Simulation summary

| Formula | Case | Theory | Remark | Result |
|---|---|---|---|---|
| amorphous In-Ga-Zn oxide (In:Ga:Zn = 1:1:2) | O atom (bonded to 1 In, 1 Ga and 2 Zn at 1.85 to 2.27 Å), defect-free, quenched sample 2 | HSE06 on r2SCAN geometries | such values missed their lab check; a learned potential made the glass | ¹⁷O quadrupolar coupling constant C_Q 3.13 MHz |
| (110)-oriented silicon in which every top surface atom carries one H atom | etch step (*Si)SiH3 + H(g) → *Si• + SiH4(g) (H• breaking the last Si-Si back bond; once the site has reacted with 2 H2), in-plane cell area of 1.25 nm² | rev-vdW-DF2//r2SCAN+rVV10 | r2SCAN+rVV10 missed its lab check on barriers; no saddle was found; semilocal DFT tends to lower or remove radicals' barriers | overall reaction barrier, taken as the greatest climb from any state to a later one on the energy profile including desorption 0.25 eV |
| amorphous phase of In-Ga-Zn-O with 3:1:1 cation stoichiometry | O atom (bonded to 2 In and 1 Zn; to 2 In and 2 Zn without the defect; 2.99 Å from the defect) at an O vacancy holding one H (charge -1; as H on metal; the missing O was bonded to 2 In and 1 Zn; nearest metals Ga at 1.1 Å, Zn at 1.8 Å, Zn at 2.0 Å, In at 3.3 Å and Zn at 3.4 Å) | HSE06 on r2SCAN geometries | such values missed their lab check; a learned potential made the glass; it may ionize in a larger cell; metals trap two of the electrons, and in HSE06 such forms are almost never as stable as charge +1 | ¹⁷O quadrupolar coupling constant C_Q -3.89 MHz |
| the gas-phase reaction Al(CH3CH(CH2)CH3)2(MeCp) → Al(CH3CH(CH2)CH3)2 + MeCp | - | RPBE//PBE0-D3(BJ) | not checked against measurements | ΔrH(298 K) 255.2 kJ/mol |
| GaSe-like AlS monolayer supported by a monolayer of polar α-phase In₂Se₃ | 2×2 on √3×√3 cells, rotated by 30°, the polar layer strained to fit, as the polar layer's dipole switches from away from GaSe-type AlS to toward it | rev-vdW-DF2 | not checked against measurements | total-energy change per area, ΔE_tot/A 0.58 meV/Å^2; change in the vacuum electrostatic potential offset V_top − V_bottom 2.187 V; change in the conduction band offset (GaSe-type AlS's edge minus the polar layer's) -1.037 eV; change in the mean electrostatic potential at GaSe-type AlS's atoms relative to the polar layer's 1.060 V |
| the reaction cyclo[CCHCH(O)CHCHCH]* → cyclo[CCCH(O)CHCHCH]* + H* on Mo(110) | - | harmonic transition-state theory on r2SCAN+rVV10//rev-vdW-DF2 | the same calculation in rev-vdW-DF2 missed its lab check on barriers | log10 kf(200 °C) in s⁻¹ 2.5; log10 kf(300 °C) in s⁻¹ 4.4; log10 kf(400 °C) in s⁻¹ 5.7; 300 °C reverse rate constant per site at unit coverages, log10(k/s⁻¹) 1.9 |
| amorphous In-Ga oxide (In:Ga = 1:5) | O atom (neighbours Ga at 1.87 Å (which has 5 O), Ga at 1.88 Å (4 O), Ga at 1.96 Å (4 O); 2.87 Å from the defect) at an O vacancy (charge +2; the missing O was bonded to 2 In and 2 Ga; nearest metals Ga at 2.0 Å, In at 2.4 Å, In at 3.0 Å, Ga at 3.1 Å and In at 3.3 Å) | r2SCAN meta-GGA | such values missed their lab check; a learned potential made the glass; includes a lasting rearrangement of the glass | ¹⁷O quadrupolar coupling constant C_Q 5.79 MHz; electric field gradient asymmetry parameter 0.64 |
| hydrogen-passivated Si₀.₅Ge₀.₅(100)-(2×1) surface with a single H on every dimer atom | Ge2H6 adsorbed, supercell area of 1.22 nm² | optB88-vdW//r2SCAN+rVV10 | not checked against measurements; one random arrangement of the alloy | molecular adsorption energy, E(surface + molecule) − E(surface) − E(molecule) -0.46 eV |